Relaxed structures from a DFT study of CH3C(O)CHCHCHCH adsorbed on Pt(111)

They can include metastable forms and reference structures, such as a clean host or a free molecule. Learned potentials proposed many of the starting structures, and made any amorphous part.

A slab (C6H7OPt76), relaxed in rev-vdW-DF2 with the first 38 atoms held:
90
Lattice="12.1874 0 0 -6.0937 10.5546 0 0 0 25" pbc="T T F"
Pt 0 0 6
Pt 4.811 0.555 6
Pt 9.622 1.111 6
Pt 2.245 1.667 6
Pt 7.056 2.222 6
Pt -0.321 2.777 6
Pt 4.49 3.333 6
Pt 9.301 3.889 6
Pt 1.924 4.444 6
Pt 6.735 5 6
Pt -0.641 5.555 6
Pt 4.169 6.111 6
Pt -3.207 6.666 6
Pt 1.604 7.222 6
Pt 6.414 7.777 6
Pt -0.962 8.333 6
Pt 3.849 8.888 6
Pt -3.528 9.444 6
Pt 1.283 9.999 6
Pt 3.207 0.37 8.283
Pt 8.018 0.926 8.283
Pt 0.641 1.481 8.283
Pt 5.452 2.037 8.283
Pt 10.263 2.592 8.283
Pt 2.886 3.148 8.283
Pt 7.697 3.703 8.283
Pt 0.321 4.259 8.283
Pt 5.132 4.814 8.283
Pt -2.245 5.37 8.283
Pt 2.566 5.925 8.283
Pt 7.377 6.481 8.283
Pt 0 7.036 8.283
Pt 4.811 7.592 8.283
Pt -2.566 8.147 8.283
Pt 2.245 8.703 8.283
Pt -5.132 9.258 8.283
Pt -0.321 9.814 8.283
Pt 4.49 10.369 8.283
Pt 1.609 0.169 10.53
Pt 11.235 1.286 10.534
Pt 3.856 1.846 10.529
Pt 1.284 2.958 10.528
Pt 3.534 4.63 10.531
Pt 0.961 5.739 10.521
Pt 3.23 7.399 10.525
Pt 0.656 8.534 10.529
Pt 5.474 9.046 10.534
Pt -1.914 9.633 10.528
Pt 2.903 10.186 10.532
Pt 6.443 0.775 10.572
Pt 8.672 2.426 10.603
Pt 6.112 3.516 10.556
Pt -1.306 4.067 10.592
Pt 8.345 5.173 10.594
Pt 5.806 6.255 10.585
Pt -1.611 6.846 10.56
Pt -4.148 7.928 10.575
Pt 4.811 0.549 12.832
Pt 9.67 1.068 12.823
Pt 2.259 1.647 12.827
Pt -0.243 2.736 12.834
Pt 4.425 3.323 12.803
Pt 1.941 4.444 12.831
Pt -0.538 5.592 12.819
Pt 4.149 6.127 12.842
Pt 1.635 7.245 12.815
Pt 6.409 7.767 12.843
Pt -0.921 8.361 12.8
Pt 3.864 8.883 12.83
Pt -3.517 9.445 12.824
Pt 1.309 10.033 12.833
Pt -6.066 10.53 12.835
Pt -3.204 6.668 12.941
Pt 7.012 2.226 12.956
Pt 9.459 3.877 12.976
Pt 6.663 4.987 12.97
C 7.092 3.66 14.457
C 8.484 3.621 14.92
C 9.395 4.719 15.015
C -3.167 6.147 14.992
H 6.297 3.48 15.198
H 7.993 6.35 15.326
H 8.787 2.7 15.434
H -1.819 4.509 15.471
C -2.143 7.054 15.622
H -3.459 8.777 15.603
O -0.96 6.727 15.692
C -2.647 8.347 16.212
H -1.825 9.065 16.311
H -3.058 8.135 17.215

A slab (C6H7OPt76), relaxed in rev-vdW-DF2 with the first 38 atoms held:
90
Lattice="12.1874 0 0 -6.0937 10.5546 0 0 0 25" pbc="T T F"
Pt 0 0 6
Pt 4.811 0.555 6
Pt 9.622 1.111 6
Pt 2.245 1.667 6
Pt 7.056 2.222 6
Pt -0.321 2.777 6
Pt 4.49 3.333 6
Pt 9.301 3.889 6
Pt 1.924 4.444 6
Pt 6.735 5 6
Pt -0.641 5.555 6
Pt 4.169 6.111 6
Pt -3.207 6.666 6
Pt 1.604 7.222 6
Pt 6.414 7.777 6
Pt -0.962 8.333 6
Pt 3.849 8.888 6
Pt -3.528 9.444 6
Pt 1.283 9.999 6
Pt 3.207 0.37 8.283
Pt 8.018 0.926 8.283
Pt 0.641 1.481 8.283
Pt 5.452 2.037 8.283
Pt 10.263 2.592 8.283
Pt 2.886 3.148 8.283
Pt 7.697 3.703 8.283
Pt 0.321 4.259 8.283
Pt 5.132 4.814 8.283
Pt -2.245 5.37 8.283
Pt 2.566 5.925 8.283
Pt 7.377 6.481 8.283
Pt 0 7.036 8.283
Pt 4.811 7.592 8.283
Pt -2.566 8.147 8.283
Pt 2.245 8.703 8.283
Pt -5.132 9.258 8.283
Pt -0.321 9.814 8.283
Pt 4.49 10.369 8.283
Pt 1.602 0.18 10.547
Pt 6.421 0.736 10.516
Pt 11.222 1.296 10.524
Pt 3.848 1.859 10.529
Pt 1.259 2.974 10.526
Pt 3.521 4.635 10.537
Pt 0.937 5.741 10.53
Pt 3.212 7.397 10.537
Pt 0.635 8.511 10.522
Pt 2.899 10.175 10.532
Pt 8.668 2.418 10.555
Pt 6.097 3.535 10.553
Pt -1.323 4.076 10.594
Pt 8.336 5.179 10.568
Pt 5.798 6.273 10.622
Pt -1.645 6.847 10.579
Pt -4.18 7.962 10.562
Pt 5.463 9.036 10.572
Pt -1.944 9.625 10.557
Pt 12.149 0.047 12.811
Pt 4.818 0.572 12.818
Pt 9.618 1.097 12.825
Pt 2.231 1.706 12.806
Pt 7.024 2.147 12.784
Pt -0.306 2.787 12.847
Pt 4.45 3.332 12.828
Pt 1.92 4.46 12.834
Pt -0.608 5.574 12.847
Pt 4.13 6.123 12.848
Pt 1.604 7.231 12.83
Pt -0.924 8.331 12.826
Pt 3.832 8.889 12.848
Pt 1.288 9.984 12.826
Pt 6.672 4.971 12.942
Pt -3.225 6.707 12.903
Pt -3.485 9.497 12.868
Pt 9.381 3.906 12.967
Pt 6.393 7.851 12.953
C 8.088 4.025 14.467
C 8.104 6.59 14.827
C 7.486 5.232 14.93
H 7.812 3.102 15.001
C 7.024 7.638 14.964
O -3.759 9.586 15.031
H -3.186 6.74 15.455
H 6.134 7.262 15.49
C -4.754 8.958 15.473
H 6.699 5.126 15.693
H 5.587 9.626 16.287
C 6.646 9.57 16.591
H 0.925 0.018 16.825
H 6.69 8.927 17.485

A slab (C6H7OPt76), relaxed in rev-vdW-DF2 with the first 38 atoms held:
90
Lattice="12.1874 0 0 -6.0937 10.5546 0 0 0 25" pbc="T T F"
Pt 0 0 6
Pt 4.811 0.555 6
Pt 9.622 1.111 6
Pt 2.245 1.667 6
Pt 7.056 2.222 6
Pt -0.321 2.777 6
Pt 4.49 3.333 6
Pt 9.301 3.889 6
Pt 1.924 4.444 6
Pt 6.735 5 6
Pt -0.641 5.555 6
Pt 4.169 6.111 6
Pt -3.207 6.666 6
Pt 1.604 7.222 6
Pt 6.414 7.777 6
Pt -0.962 8.333 6
Pt 3.849 8.888 6
Pt -3.528 9.444 6
Pt 1.283 9.999 6
Pt 3.207 0.37 8.283
Pt 8.018 0.926 8.283
Pt 0.641 1.481 8.283
Pt 5.452 2.037 8.283
Pt 10.263 2.592 8.283
Pt 2.886 3.148 8.283
Pt 7.697 3.703 8.283
Pt 0.321 4.259 8.283
Pt 5.132 4.814 8.283
Pt -2.245 5.37 8.283
Pt 2.566 5.925 8.283
Pt 7.377 6.481 8.283
Pt 0 7.036 8.283
Pt 4.811 7.592 8.283
Pt -2.566 8.147 8.283
Pt 2.245 8.703 8.283
Pt -5.132 9.258 8.283
Pt -0.321 9.814 8.283
Pt 4.49 10.369 8.283
Pt 6.409 0.731 10.535
Pt 3.824 1.843 10.533
Pt 6.098 3.499 10.533
Pt 3.521 4.61 10.527
Pt 0.967 5.731 10.532
Pt 5.789 6.27 10.528
Pt -1.608 6.845 10.528
Pt 3.216 7.402 10.522
Pt -4.166 7.946 10.528
Pt 0.643 8.515 10.53
Pt -1.939 9.628 10.529
Pt 1.569 0.18 10.575
Pt 11.22 1.296 10.596
Pt 8.678 2.384 10.599
Pt 1.241 2.951 10.585
Pt -1.285 4.057 10.555
Pt 8.363 5.139 10.573
Pt 5.459 9.078 10.56
Pt 2.902 10.204 10.592
Pt 4.784 0.551 12.831
Pt 2.247 1.68 12.84
Pt 7.011 2.207 12.822
Pt 4.492 3.328 12.83
Pt 1.961 4.456 12.841
Pt 6.765 4.966 12.839
Pt -0.61 5.628 12.802
Pt 4.189 6.074 12.815
Pt -3.205 6.681 12.836
Pt 1.604 7.215 12.828
Pt 6.428 7.729 12.803
Pt -0.983 8.341 12.828
Pt 3.843 8.78 12.821
Pt -3.529 9.44 12.824
Pt 1.22 9.958 12.834
Pt 0.006 -0.001 12.944
Pt 9.543 0.982 12.975
Pt -0.288 2.856 12.967
Pt 9.337 3.933 12.951
C -1.65 3.146 14.457
C 9.807 1.961 14.917
C 11.723 0.227 14.994
C 10.3 0.622 15.015
H -1.408 3.923 15.199
H 0.228 1.012 15.332
H 8.856 2.16 15.427
H 3.535 10.441 15.472
C 5.894 9.436 15.618
H -4.142 9.707 15.611
O 5.014 8.58 15.68
C -4.924 9.215 16.211
H 7.469 8.142 16.298
H -4.905 9.664 17.219

A slab (C6H7OPt76), relaxed in rev-vdW-DF2 with the first 38 atoms held:
90
Lattice="12.1874 0 0 -6.0937 10.5546 0 0 0 25" pbc="T T F"
Pt 0 0 6
Pt 4.811 0.555 6
Pt 9.622 1.111 6
Pt 2.245 1.667 6
Pt 7.056 2.222 6
Pt -0.321 2.777 6
Pt 4.49 3.333 6
Pt 9.301 3.889 6
Pt 1.924 4.444 6
Pt 6.735 5 6
Pt -0.641 5.555 6
Pt 4.169 6.111 6
Pt -3.207 6.666 6
Pt 1.604 7.222 6
Pt 6.414 7.777 6
Pt -0.962 8.333 6
Pt 3.849 8.888 6
Pt -3.528 9.444 6
Pt 1.283 9.999 6
Pt 3.207 0.37 8.283
Pt 8.018 0.926 8.283
Pt 0.641 1.481 8.283
Pt 5.452 2.037 8.283
Pt 10.263 2.592 8.283
Pt 2.886 3.148 8.283
Pt 7.697 3.703 8.283
Pt 0.321 4.259 8.283
Pt 5.132 4.814 8.283
Pt -2.245 5.37 8.283
Pt 2.566 5.925 8.283
Pt 7.377 6.481 8.283
Pt 0 7.036 8.283
Pt 4.811 7.592 8.283
Pt -2.566 8.147 8.283
Pt 2.245 8.703 8.283
Pt -5.132 9.258 8.283
Pt -0.321 9.814 8.283
Pt 4.49 10.369 8.283
Pt 6.411 0.731 10.527
Pt 3.839 1.855 10.528
Pt 8.656 2.398 10.52
Pt 1.296 2.979 10.537
Pt 6.088 3.512 10.528
Pt -1.281 4.074 10.525
Pt 8.339 5.187 10.527
Pt 0.972 5.751 10.535
Pt -1.615 6.855 10.532
Pt 0.636 8.518 10.536
Pt -1.951 9.624 10.53
Pt 1.576 0.185 10.574
Pt 11.233 1.281 10.559
Pt 3.546 4.669 10.573
Pt 5.77 6.302 10.555
Pt 3.228 7.423 10.603
Pt -4.21 7.959 10.582
Pt 5.451 9.068 10.595
Pt 2.904 10.149 10.59
Pt 4.782 0.557 12.824
Pt 9.582 1.199 12.807
Pt 2.246 1.676 12.83
Pt 7.035 2.217 12.833
Pt -0.31 2.816 12.806
Pt 4.487 3.314 12.829
Pt 9.319 3.906 12.825
Pt 1.943 4.471 12.837
Pt 6.783 4.93 12.802
Pt -0.634 5.567 12.823
Pt -3.175 6.65 12.841
Pt 1.568 7.231 12.822
Pt -0.979 8.344 12.832
Pt -3.53 9.426 12.836
Pt 1.212 10.029 12.84
Pt 0.004 0.016 12.943
Pt 4.21 6.071 12.959
Pt 6.46 7.7 12.955
Pt 3.756 9.004 12.994
C 5.205 7.11 14.454
C 4.248 8.118 14.925
C 4.48 9.527 15.043
C 5.81 10.164 15
H 5.624 6.411 15.195
H 6.634 9.469 15.22
H 10.17 1.781 15.354
H 3.363 7.729 15.444
H 3.67 10.096 15.508
C -0.057 0.897 15.76
O 1.079 1.188 16.109
C 10.949 1.764 16.136
H -0.891 2.784 16.336
H 10.494 1.363 17.058

A slab (C6H7OPt76), relaxed in rev-vdW-DF2 with the first 38 atoms held:
90
Lattice="12.1874 0 0 -6.0937 10.5546 0 0 0 25" pbc="T T F"
Pt 0 0 6
Pt 4.811 0.555 6
Pt 9.622 1.111 6
Pt 2.245 1.667 6
Pt 7.056 2.222 6
Pt -0.321 2.777 6
Pt 4.49 3.333 6
Pt 9.301 3.889 6
Pt 1.924 4.444 6
Pt 6.735 5 6
Pt -0.641 5.555 6
Pt 4.169 6.111 6
Pt -3.207 6.666 6
Pt 1.604 7.222 6
Pt 6.414 7.777 6
Pt -0.962 8.333 6
Pt 3.849 8.888 6
Pt -3.528 9.444 6
Pt 1.283 9.999 6
Pt 3.207 0.37 8.283
Pt 8.018 0.926 8.283
Pt 0.641 1.481 8.283
Pt 5.452 2.037 8.283
Pt 10.263 2.592 8.283
Pt 2.886 3.148 8.283
Pt 7.697 3.703 8.283
Pt 0.321 4.259 8.283
Pt 5.132 4.814 8.283
Pt -2.245 5.37 8.283
Pt 2.566 5.925 8.283
Pt 7.377 6.481 8.283
Pt 0 7.036 8.283
Pt 4.811 7.592 8.283
Pt -2.566 8.147 8.283
Pt 2.245 8.703 8.283
Pt -5.132 9.258 8.283
Pt -0.321 9.814 8.283
Pt 4.49 10.369 8.283
Pt 1.57 0.191 10.532
Pt 3.831 1.855 10.534
Pt 1.251 2.959 10.53
Pt 3.523 4.622 10.531
Pt 8.329 5.19 10.533
Pt 0.942 5.739 10.523
Pt 3.202 7.406 10.534
Pt -4.178 7.96 10.546
Pt 0.632 8.519 10.514
Pt -1.929 9.639 10.526
Pt 6.416 0.769 10.565
Pt 11.178 1.283 10.594
Pt 8.655 2.403 10.569
Pt 6.106 3.497 10.596
Pt -1.316 4.071 10.563
Pt 5.772 6.28 10.567
Pt -1.638 6.854 10.562
Pt 5.469 9.03 10.614
Pt 2.897 10.195 10.56
Pt 4.762 0.557 12.826
Pt 2.225 1.69 12.835
Pt -0.305 2.809 12.845
Pt 4.433 3.344 12.835
Pt 1.902 4.462 12.824
Pt -0.637 5.577 12.829
Pt 4.127 6.109 12.827
Pt 1.579 7.218 12.825
Pt -0.992 8.341 12.827
Pt 3.804 8.887 12.839
Pt -3.545 9.489 12.796
Pt 1.228 9.935 12.783
Pt -0.015 0.038 12.856
Pt 9.305 3.956 12.858
Pt 6.702 5.016 12.861
Pt -3.22 6.712 12.918
Pt 9.659 1.158 13.003
Pt 6.989 2.215 12.974
Pt 6.381 7.819 12.95
C 8.368 1.412 14.511
C 8.488 3.986 14.798
C 7.522 5.132 14.8
C 7.818 2.658 14.947
C 8.037 6.551 14.913
O 7.072 7.486 14.889
H 8.07 0.513 15.069
H 9.397 4.101 15.413
H 6.614 4.984 15.415
H 7.023 2.607 15.707
H -2.197 6.192 15.824
H -2.735 7.896 15.821
C -3.066 6.854 15.931
H -3.492 6.726 16.942
